DFT results

Task: estimate the r²SCAN+rVV10 result for a (001)-oriented surface of HgC4F6 (space group P-1).
Answer: surface formation energy 0.11 J m⁻²